First-principles data

crystal & symmetry & system & method & result \\
\hline
Sn2Ge2SSe3 & - & isolated sheet, in-plane strain: +0.5%, biaxial & HSEsol & computed band gap 1.39 eV \\
AlNbO4 & Cmmm & (001) biaxial strain, ε = -1% & PBE & hole mass (harmonic mean over directions) 1.675 m_e; energy relative to the unstrained cell 2.920 meV/atom; mean in-plane stress, positive in tension -4.111 GPa \\